B3LYP-D4/C-PCM with 12 explicit outer waters run on aqueous [Cd(C3H4N2)2(H2O)4]²⁺, octahedral, singlet, ligand bound by 2 ring N, protonated at ring N ×2; ligand, in any protonation state: pyrazole finished: mean bond length from Cd to the ligand's ring N = 2.310 Å, mean bond length from Cd to water = 2.382 Å, number of hydrogen bonds donated to the outer waters = 10, number of hydrogen bonds accepted from the outer waters = 3